Simulation summary

HSE06 on r2SCAN geometries run on amorphous In-Ga-Zn-O (In:Ga:Zn = 5:1:6), Zn atom (with a share of the trapped electrons; neighbours O at 1.92, 2.03 and 2.11 Å; nearest metal In at 2.56 Å; 1.76 Å from the defect) at an O vacancy with one H 3.7 Å away (charge -1; as H on metal; the missing O was bonded to 2 In and 2 Zn; the metals nearest to the vacant site are Zn at 1.8 Å, In at 2.0 Å, Zn at 2.3 Å, In at 2.7 Å and In at 3.4 Å) (remark: such values missed their lab check; a learned potential made the glass; it may ionize in a larger cell; metals trap two of the electrons, and in HSE06 such forms are almost never as stable as charge +1) finished: ⁶⁷Zn C_Q = -19.7 MHz, η (EFG) = 0.69
DFT-HSE06 run on V_Si-2H complex near the Si2N2O/Si(001) interface, 3.5 angstroms inside the silicon from interface 1 (remark: one site in one model; a broken-symmetry spin state) finished: net spin magnetic moment in charge state 0 = 0.00 Bohr magnetons, peak single-atom spin from Hirshfeld population analysis, on Si, in the 0 charge state = -0.53 Bohr magnetons
DD-RSH-CAM run on MgZn7Se8 (F-43m), Ba on Zn's site, an ordered alloy, on the 4b site with 4 Se neighbours at a mean 2.47 Å (remark: a charge may not be stable) finished: (+2/+1) double donor level above the valence band = 0.10 eV, (+2/+1) double donor level below the conduction band = 3.10 eV
r2SCAN with half a core hole run on amorphous indium-zinc oxide (1:2 In:Zn), O atom (of a hydroxyl; neighbours Zn at 1.96 Å (which has 5 O), Zn at 2.02 Å (4 O), Zn at 2.03 Å (4 O); H at 0.968 Å; 0.97 Å from the defect) at interstitial H (charge +1; as a hydroxyl; nearest metals Zn at 2.5 Å, Zn at 2.6 Å, Zn at 2.6 Å, Zn at 2.7 Å and Zn at 2.9 Å), 1 eV broadening applied, energy calibrant: measured ZnO peak (remark: not checked against measurements; a learned potential made the glass) finished: O K-edge absorption intensity at the top of peak 1 of 3 (as a cross section) = 1.36 Mb, σ_abs at O K-edge peak 2 of 3 = 0.81 Mb, O K-edge XAS peak height (absolute cross section, 3rd of 3 peaks) = 0.68 Mb
HSE06 ΔSCF on r2SCAN+rVV10 geometries run on Si0.5Ge0.5(100)-(2×1), with one H on each dimer atom, surface Si atom (bonded to Si and 2 Ge, and to O of the adsorbate; level with the adsorbate-free surface's top heavy atom) beside reacted HCHO (turned into CH3O (with H from the slab, on Si)), coverage 0.82 per nm² (remark: one random arrangement of the alloy; other products may be lower) finished: BE(Si 2p3/2) relative to E_vac of the surface prior to adsorption (single-line experimental calibration) = 104.78 eV, Si 2p3/2 chemical shift referenced to the substrate's own Si 2p3/2 line = 0.78 eV
rev-vdW-DF2 run on the reaction Ni(CH2CHCH2)* → Ni* + CH2CHCH2* on Si-terminated NiSi2(111) precovered with 7.8 Si per nm², 1.15 nm² cell (remark: the saddle has no imaginary mode on a rigid slab; DFT didn't follow the whole path) finished: r(Ni···C) of the scissile bond in the transition structure = 3.56 Å, net atomic Bader charges summed over the adsorbate in the transition state = -0.83 e, change in forward activation energy on including zero-point energy = -0.04 eV
LAK with a full core hole on r2SCAN geometries run on amorphous Ga-Zn oxide (Ga:Zn = 1:1), O atom (of a hydroxyl; neighbours Ga at 1.86 Å (which has 4 O), Zn at 2.02 Å (4 O); H at 0.986 Å; 0.99 Å from the defect) at interstitial H (charge +1; as a hydroxyl; nearest metals Ga at 2.3 Å, Ga at 2.3 Å, Zn at 2.4 Å, Ga at 2.7 Å and Zn at 3.0 Å), 1 eV broadening, energy scale calibrated to ZnO's measured peak (remark: not checked against measurements; a learned potential made the glass; includes a lasting rearrangement of the glass) finished: O K-edge absorption intensity at the top of peak 1 of 2 (as a cross section) = 1.24 Mb, σ_abs at O K-edge peak 2 of 2 = 1.38 Mb
r2SCAN+rVV10 run on (101) surface of α-cristobalite SiO2 with 4.9 Q³ silanols/nm², band of the O-H stretch of hydrogen-bonded OH bonded to Si (the higher in wavenumber of 2 such; one mode per cell) at the reacting site after the step O-H* + SiMe3(NEt2) → O-SiMe2(NEt2)* + CH4, cell covering 1.6 square nanometres (remark: not checked against measurements; the product may have lower forms) finished: IR intensity per cell from the dynamic dipole normal to the surface = 1.5 km/mol
harmonic transition-state theory on rev-vdW-DF2 run on reaction Rh(EtCp)(CO)2* → Rh(cyclo[C(CHCH3)CHCHCHCH])(CO)2* + H* on Rh(111) precovered with 1.3 (EtCp) per nm², 1.57 nm² of surface per periodic cell (remark: this method missed its lab check on clean surfaces' barriers; may be too fast, as any rise to the separated fragments isn't counted) finished: log10 of the rate constant of the forward reaction in s⁻¹ at 200 °C = 7.8, log10 of the rate constant of the forward reaction in s⁻¹ at 300 °C = 8.6, log10 of the rate constant of the forward reaction in s⁻¹ at 400 °C = 9.2, log10 of the reactive sticking probability at 300 °C, assuming no blocking by the layer = 0.0
r2SCAN on HSE06 geometries run on 4H-SiC (P63mc), Mg on Si's site next to Si on C's site, 4H polytype, charge -1, spin 1/2, on the quasi-cubic site of C and the quasi-cubic site of Si, about C3v symmetry, nucleus: C with 4 Si at 1.87 to 1.89 Å, 5.8 Å from the atom with the most spin, mean of 6 alike (remark: in a test radical the isotropic part was over 25% off the all-electron value) finished: isotropic ¹³C hyperfine coupling constant = 2.07 MHz, axial component b of the carbon-13 hyperfine tensor (A∥ = a + 2b) = 0.36 MHz
DFT-HSE06 run on Si, C substitutional adjacent to an In substitutional, charge 0, spin 1/2, about Cs symmetry, nucleus: C with 3 Si at 1.94 to 1.95 Å and 1 In at 2.31 Å, part of the defect, 4.17 Å from the atom with the most spin (remark: the cell is far too small for this state) finished: isotropic ¹³C hyperfine coupling constant = -0.83 MHz, axial component b of the carbon-13 hyperfine tensor (A∥ = a + 2b) = 1.26 MHz, spin density integrated over the atom's Voronoi cell = 0.008 electrons, local p-channel spin population (PAW-sphere projection) = 0.005 electrons
HISS run on Ga dangling bond (backed by two As and one O) with added SH near the interface of Al2O3 on cation-terminated In0.5Ga0.5As(001), interface 1 (cation-terminated upper (001) face of In0.5Ga0.5As under Al2O3), 0.4 Å into In0.5Ga0.5As (remark: one site in one model; shallow levels aren't counted; a lower structure may be missing) finished: stable charge state q for E_F anywhere in the In0.5Ga0.5As band gap = 0.00 e
r2SCAN ΔSCF run on rutile TiO2 (P42/mnm), Ga on Ti's site next to a vacancy of O, charge +1, atom: O with 1 Ga at 1.89 Å and 2 Ti at 1.90 to 2.05 Å, 1.9 Å from the defect (remark: such values missed their lab check) finished: ΔE_B(O 1s) relative to the perfect crystal = 0.29 eV, initial-state contribution to the O 1s core-level shift relative to the perfect crystal = 0.10 eV, final-state contribution to the O 1s core-level shift relative to the perfect crystal = 0.19 eV
r2SCAN+rVV10 run on layered hexagonal GaN co-doped with 12.5 cat% Zn and 12.5 cat% Sn, held flat, fully relaxed, single Ga36Zn6Sn6N48 SQS finished: mean net Bader charge of Ga = 1.69 e, mean net Bader charge of Sn = 2.14 e, mean net Bader charge of Zn = 1.14 e, mean net Bader charge of N = -1.68 e
r2SCAN on r2SCAN+rVV10 geometries run on adsorbate-free W (110) facet, surface W atom (bonded to 10 W, and to Ta of the adsorbate; 0.1 Å below the adsorbate-free surface's top heavy atom) beside intact adsorbed TaCl5, surface coverage 0.88 nm⁻² (remark: partly dissociated, with a bond stretched by over 18%; at best metastable, as a reacted form is lower) finished: ground-state QTAIM charge of W = -0.15 e, Bader charge on W in the core-hole state, including the charge of the hole = -0.77 e
DFT-HSE06 run on sapphire (Al2O3), Ag interstitial, ground-state configuration in each charge state (remark: the supercell may bias an open shell's anisotropy; not checked against measurements) finished: variation in defect formation energy with Fermi level at the top of the valence band, charge state +2, isotropic volume change of -1.5% = 469 meV, variation in defect formation energy with Fermi level at the top of the valence band, charge state +2, isotropic volume change of +1.5% = -454 meV, formation energy at -2% (001) biaxial strain relative to the unstrained crystal, charge state +2, Fermi level at the valence band maximum = 814 meV, formation energy at +2% (001) biaxial strain relative to the unstrained crystal, charge state +2, Fermi level at the valence band maximum = -343 meV, formation energy at -1% strain under [100] uniaxial stress relative to the unstrained crystal, charge state +2, energetically most favourable orientation, Fermi level at the valence band maximum = 127 meV, formation energy at +1% strain under [100] uniaxial stress relative to the unstrained crystal, charge state +2, energetically most favourable orientation, Fermi level at the valence band maximum = -89 meV
ωB97M-V/SMD//B3LYP-D4 with 12 explicit outer waters run on aqueous [Y(C2H4NO2)2(H2O)4]⁺, dodecahedral, singlet, ligand bound by 2 amine N and 2 carboxyl O; ligand, in any protonation state: glycinate finished: total IAO charge of the explicit outer hydration shell = 0.20 e
harmonic transition-state theory on rev-vdW-DF2 run on elementary step Ti(CH3)Cl3* → TiCl3* + CH3* on the Si-terminated C54-TiSi2(111) slab bearing 5.9 I per nm², 1.36 nm² of surface per periodic cell (remark: this method missed its lab check on clean surfaces' barriers; an adsorbed state may be short-lived; the layer has a lower arrangement that the search missed; only an estimate, as no saddle converged; may be too fast, as any rise to the separated fragments isn't counted) finished: log10 of the rate constant of the forward reaction in s⁻¹ at 200 °C = 5.8, log10 of the rate constant of the forward reaction in s⁻¹ at 300 °C = 6.7, log10 of the rate constant of the forward reaction in s⁻¹ at 400 °C = 7.4
r2SCAN on HSE06 geometries run on wurtzite GaN (P63mc), Cd on Ga's site next to F on N's site, charge 0, spin 1/2, about C1 symmetry, nucleus: N with 4 Ga at 1.93 to 1.95 Å, 1.94 Å from the atom with the most spin, the lower in isotropic coupling's size of 2 such (remark: this charge is never the stable one; in a test radical the isotropic part was over 25% off the all-electron value) finished: isotropic ¹⁴N hfcc = 32.7 MHz, ¹⁴N anisotropic hyperfine constant b (A∥ = a + 2b) = 3.09 MHz
DFT-PBEsol run on a-InGaZnO4 surface at a coverage of 6.9 OH/nm², band of the bend of OH bonded to In and Zn (the lower in wavenumber of 2 such; one mode per cell) at the reacting site after the step O-H* + O-AlMe2* → (O)2AlMe* + CH4 (earlier: AlMe3 monomer binds at O-H and loses Me as CH4), cell covering 1.2 square nanometres (remark: not checked against measurements; one small patch, and a learned potential made the glass; another conformer than in r2SCAN+rVV10; the product may have lower forms; less sure, as it couples to atoms that were held; rough, from few k-points) finished: IR band intensity per simulation cell (sum over both field directions parallel to the surface) = 68 km/mol
DFT-PBEsol run on clean hexagonal La2O3(0001), band of the antisymmetric N-C stretch of CH3 bonded to N (mixed with the rock of CH3 bonded to N; one mode per cell) at the reacting site after the step SiMe3(NMe2) → SiMe3* + NMe2*, cell covering 1.2 square nanometres (remark: the product may have lower forms) finished: average bond length for the stretching mode = 1.447 Å
r2SCAN+rVV10 run on adsorbate-free Ti (0001) facet, O atom (in C2H3O; bonded to C, and to 3 Ti of the surface) of reacted acetic acid (split into C2H3O (on Ti) and OH (on Ti)), surface coverage 0.84 nm⁻² (remark: other products may be lower) finished: O-C bond distance = 1.41 Å, distance from O to the nearest surface Ti atom = 2.01 Å, largest O(adsorbate)–Ti(surface) bond distance = 2.12 Å, height above the topmost non-hydrogen atom of the adsorbate-free surface = 1.3 Å
PBEsol on r2SCAN+rVV10 geometries run on wurtzite-phase Al0.67Sc0.33N(0001) layer between two molybdenum (110) contacts held at the same potential, 8 cation planes thick, ordered alloy with zigzag chains of the rarer cation, bcc Mo strained to fit the film, abrupt single-domain model, with Hf in place of all the outermost cations at its top interface (remark: not checked against measurements; such voltages were far off in lab checks, mostly with the wrong sign) finished: built-in bias from the top-minus-bottom electron barrier difference at zero electric displacement = -0.16 V
DFT-r2SCAN run on amorphous gallium-zinc oxide (1:5 Ga:Zn), O atom (bonded to 4 Zn; 3.78 Å from the defect) (the higher in coupling of 2 such) at interstitial H (charge -1; as a hydroxyl; nearest metals Zn at 2.3 Å, Zn at 2.4 Å, Zn at 2.6 Å, Ga at 2.6 Å and Zn at 2.6 Å) (remark: such values missed their lab check; a learned potential made the glass; metals trap two of the electrons, and in HSE06 such forms are almost never as stable as charge +1; includes a lasting rearrangement of the glass) finished: NQCC C_Q for ¹⁷O = 2.16 MHz, η (EFG) = 0.31
TASK run on C_Si near the 4H-SiC(1-100)/SiO2 interface, site with 1 C and 3 O neighbors in amorphous SiO2, 0.3 Å away from interface 1 (remark: one site in one model; one charge is only metastable; the same calculation in HSE06 missed its lab check) finished: defect level (+1/0) above E_V of 4H-SiC = -0.70 eV
DFT-HSE06 run on H interstitial in amorphous In-Mg-O (In:Mg = 5:1), 145-atom supercell, sample 6 (remark: a learned potential made the glass; not checked against measurements; the RPA puts such levels lower in energy) finished: conduction band minimum minus the (+1/-1) transition level from the lowest formation energy over sites in each charge state (only the hydride included for -1) = -1.45 eV
rev-vdW-DF2 run on Cu at the coincidence interface of Ir(111) with two sheets of graphene, one solute atom per 0.83 nm², matched at 13:16 surface cells, rotated by 13.9°, graphene strained by -0.5% and -0.5% (remark: the same calculation in r2SCAN missed its lab check; an idealized interface, with no sites tried inside the graphene) finished: solute-induced change in the work of separation per solute atom in the Rice-Wang model, solute on the Ir side after fracture (negative = embrittling) = -0.01 eV
DFT-r2SCAN run on amorphous In-Ga-Zn-O (In:Ga:Zn = 4:2:3), O atom (bonded to 3 In and 1 Zn; 3.70 Å from the defect) at an O vacancy with one H 2.7 Å away (charge -1; as H on metal; the missing O was bonded to 1 In, 1 Ga and 1 Zn; the metals nearest to the vacant site are Zn at 1.8 Å, In at 1.8 Å, In at 2.8 Å, In at 2.9 Å and Ga at 3.1 Å) (remark: such values missed their lab check; a learned potential made the glass; metals trap two of the electrons, and in HSE06 such forms are almost never as stable as charge +1) finished: NQCC C_Q for ¹⁷O = 2.14 MHz, η (EFG) = 0.69
optB88-vdW//rev-vdW-DF2 run on reaction Co(iPr-amd)2(g) → Co(s) + HiPr-amd(g) + CH3CH(CH3)NCCH2(g) + CH3CN(g) + 1/2 C2H4(g) + H2(g), HiPr-amd: N,N'-diisopropylacetamidine, iPr-amd: N,N'-diisopropylacetamidinate (remark: this method missed its lab check, putting depositions too far uphill) finished: ΔE_rxn (electronic) = 2.28 eV, Gibbs free energy change at 200 °C for gaseous reactants and products each at 1 bar = -0.98 eV, Gibbs free energy change at 300 °C for gaseous reactants and products each at 1 bar = -1.57 eV, Gibbs free energy change at 400 °C for gaseous reactants and products each at 1 bar = -2.16 eV
PBEsol at r2SCAN's lattice run on orthorhombic HfO2 (Pca2_1, no. 29), C replacing O adjacent to Si replacing Hf, charge state +4, 4-fold coordinated O site, C1 symmetry finished: average distance between the defect C atom and 2 neighboring O atoms = 1.283 Å, average distance between the defect Si atom and 2 neighboring O atoms = 1.677 Å
rev-vdW-DF2 run on Si2Cl6 on the Si-terminated PtSi(011) surface (axes b < a < c) with a precoverage of 17.7 Pt per nm², 1.58 nm² of surface per periodic cell (remark: this method missed its lab check on clean surfaces; it binds differently on the clean surface) finished: ΔE_ads relative to the clean surface (positive = weaker adsorption) = -0.26 eV
one-shot HSE06 on r2SCAN+rVV10 orbitals and geometries run on a free-standing (100) film of 4 cation layers cut from cubic (fluorite, Fm-3m) CeO2, bare (remark: not checked against measurements; one-shot gaps come out too wide in this compound; the k-mesh can miss a band edge) finished: average bulk-based EA of the two surfaces = 3.63 eV